Simulation summary

PBE predicts that Al$_4$PAs$_2$Sb in No. 38 (remark: doubtful) has a mean electronic relative permittivity of 9.915 and a long-wavelength refractive index (mean over directions) of 3.149. PBEsol predicts that GeSiN$_2$O in No. 9 (-3% isotropic strain within the (010) plane) has a hole mass (harmonic mean over directions) of 2.132 m_e and a mean in-plane stress, positive in tension of -7.945 GPa. WC predicts that CaCuOS in No. 63 has a density of states within about 0.2 eV of the Fermi level of 0.602 states/eV per atom. PBE predicts that SnSi$_4$C$_5$ in No. 82 (remark: doubtful) has an electron effective mass of 0.31 m_e. PBEsol predicts that Li2InPb in Fm-3m (remark: without LO-TO splitting) has a highest zone-center phonon of 278 cm-1. PET-MAD-S 1.6+D3(BJ) (machine-learned potential) gives Ga$_5$P$_2$As$_2$Sb in No. 160 (-1.6% isotropic strain within the (10-10) plane) an energy relative to the unstrained cell of 5.030 meV/atom and a mean in-plane stress, positive in tension of -2.323 GPa. MACE-MPA-0 (machine-learned potential) predicts that Co$_2$PtNi$_9$ in No. 123 has a lowest optical phonon at the zone centre (negative if imaginary) of 92.61 cm⁻¹. MS2 gives MnSiO$_3$ in No. 148 a largest spin moment on one atom of 4.474 μB. PBE predicts that Ru3Cu in Pmm2 has a density of states within about 0.2 eV of the Fermi level of 1.242 states/eV per atom and a mean Fermi velocity of 2.798 10⁵ m/s. PBEsol gives TaNb2VO10 in P-4 a formation energy of -2.66 eV/atom. PET-MAD-S 1.6 (machine-learned potential) gives TaSi3C4 in P3m1 a shear modulus (Hill average) of 139.7 GPa, a Young's modulus (Hill average) of 342.3 GPa, an elastic constant C11 of 419.9 GPa, an elastic constant C12 of 92.36 GPa, an elastic constant C13 of 92.31 GPa and an elastic constant C33 of 480.5 GPa. PBEsol predicts that Cs$_3$CdCl$_5$ in No. 140 (cell parameters taken from Cs$_3$ZnCl$_5$) (remark: doubtful) has a hole mass (harmonic mean over directions) of 2.401 m_e.